Simulation summary

MoMn2AlB4 in Pmmm was studied in r2SCAN, where its ΔHf equals -0.38 eV atom⁻¹. La4Bi3Te in P2/c was studied in r2SCAN, where its ΔHf equals -1.47 eV atom⁻¹. La8Bi2Te4SeS in C2/m was studied in r2SCAN, where its ΔHf equals -1.82 eV atom⁻¹. NaIn2Br3 in C2/m (C2 order with 50% unlike pairs) was studied in SevenNet-l3i5 (machine-learned potential), where its ΔHf equals -1.04 eV atom⁻¹. C10H10F6IN2P in C2/m was studied in r2SCAN+rVV10+SOC, where its ΔHf equals -0.73 eV atom⁻¹. Within PBEsol, HfRhNiZn in I-4m2 is found to have a ΔHf of -0.60 eV atom⁻¹. Within LDA, Ga3Al5N8 in Pm (Pm site ordering, fraction of unlike pairs = 50%) (remark: doubtful: it includes the strain energy of another functional's geometry) is found to have a ΔHf of -1.41 eV atom⁻¹. Sr3NiO in Pm-3m was studied in HSE06 (remark: doubtful: it includes the strain energy of another functional's geometry), where its ΔHf equals -0.90 eV atom⁻¹. Mg2Au5P2 in P4/mmm was studied in vdW-DF3-opt2 (remark: doubtful: it includes the strain energy of another functional's geometry), where its ΔHf equals -0.14 eV atom⁻¹. Within r2SCAN, Al2PbZrO6 in R3 (R3 site ordering, fraction of unlike pairs = 54%) is found to have a ΔHf of -2.89 eV atom⁻¹. Within PBEsol, Cu2CdGeSeS3 in Cm (Cm site ordering, fraction of unlike pairs = 50%) is found to have a ΔHf of -0.39 eV atom⁻¹. Within LDA, TiPtCoCu in Pmmm (remark: doubtful: it includes the strain energy of another functional's geometry) is found to have a ΔHf of -0.52 eV atom⁻¹. In5AlP5As in P3m1 was studied in r2SCAN, where its ΔHf equals -0.41 eV atom⁻¹. Mg4Zn3CdSe8 in C2 was studied in LDA, where its ΔHf equals -0.90 eV atom⁻¹. Within LDA, Ti3Mo2C2N3 in R3m (remark: doubtful: it includes the strain energy of another functional's geometry) is found to have a ΔHf of -1.14 eV atom⁻¹. Within vdW-DF-cx, UPdPt4 in F-43m is found to have a ΔHf of -0.54 eV atom⁻¹.